Computed values

formula & system & theory & remark & bond length averaged over the stretching bonds [Å] \\
\hline
α-cristobalite SiO$_2$(101) surface with 4.9 single silanol groups per nm² & band of the antisymmetric Mo-Cl stretch of Cl bonded to Mo (one mode per cell) at the reacting site after the step O-MoCl4* + N2H4 → O-MoCl3(NHNH2)* + HCl (earlier: MoCl5 binds at O-H and loses Cl as HCl), A$_{cell}$ = 1.6 nm² & PBEsol & the product may have lower forms & 2.246 \\